Simulation summary

formula & case & functional & remark & band shift ΔE in cation layer 1 (defective minus pristine, Fermi levels aligned) [eV] & band shift ΔE in cation layer 2 (defective minus pristine, Fermi levels aligned) [eV] & band shift ΔE in cation layer 3 (defective minus pristine, Fermi levels aligned) [eV] & band shift ΔE in cation layer 4 (defective minus pristine, Fermi levels aligned) [eV] & band shift ΔE in cation layer 5 (defective minus pristine, Fermi levels aligned) [eV] & band shift ΔE in cation layer 6 (defective minus pristine, Fermi levels aligned) [eV] \\
\hline
Mo/o-Hf$_{0.5}$Zr$_{0.5}$O$_2$/Mo stack in short circuit ((001)-oriented Pca2_1 film, (110)-oriented metal) & 8 cation planes thick, ordered alloy, bcc Mo strained to fit the film, abrupt single-domain model, polarization counted from cubic fluorite, polarized from bottom to top, with one O vacancy in the outermost layer at the bottom interface, one per 79 Å², neutral cell, planes counted from the interface that the polarization points away from & r2SCAN+rVV10 & not checked against measurements & 0.04 & -0.05 & -0.05 & -0.04 & -0.02 & -0.01 \\
short-circuited CoAl(110)/Hf$_{0.5}$Zr$_{0.5}$O$_2$(001)/CoAl(110) capacitor with a ferroelectric Pca2_1 film & 8 cation planes thick, ordered alloy, CsCl-type CoAl strained to fit the film, abrupt single-domain model, polarization counted from cubic fluorite, polarized from bottom to top, with one O moved from the film's outermost layer into the electrode at the bottom interface, one per 79 Å², neutral cell, planes counted from the interface that the polarization points away from & r2SCAN+rVV10 & not checked against measurements; the electrode is strained by up to 6.9% & 0.06 & 0.02 & 0.02 & 0.01 & 0.01 & 0.00 \\